Calculated properties

compound & symmetry & system & theory & result \\
\hline
TaFePtPd & #119 & +2% biaxial strain parallel to (001) & PET-OMat-S (machine-learned potential) & minimum optical phonon frequency ω_min at the Γ point (imaginary modes negative) 117.9 cm^-1 \\
PbSe2 & Pa-3 & - & DFT-r2SCAN & minimum optical phonon frequency ω_min at the Γ point (imaginary modes negative) 17.51 cm^-1; κl,avg (300 K) 0.572 W/(m K); isotropic average of the lattice thermal conductivity tensor at 300 K in the absence of isotopic disorder 0.572 W/(m K) \\
Ag₂CdO₄ & #88 & - & DFT-r2SCAN & minimum optical phonon frequency ω_min at the Γ point (imaginary modes negative) 93.71 cm^-1 \\
CdZn₄S₄Se & #44 & - & DFT-r2SCAN & minimum optical phonon frequency ω_min at the Γ point (imaginary modes negative) 50.29 cm^-1; κl,avg (300 K) 11.41 W/(m K); isotropic average of the lattice thermal conductivity tensor at 300 K in the absence of isotopic disorder 11.91 W/(m K) \\